Computed values

* intermediate of the gas-phase reaction RuCp2 + Si(NH2)4 → Ru(NH2)Cp + Si(NH2)3(cyclo[CHCHCHCHCH]), singlet, with both the old and the new bonds; second reactant: a molecular model of an amino group; surface modeled: silicon nitride: ωB97X-D3(BJ) total Hirshfeld charge on the first reactant's atoms 0.07 e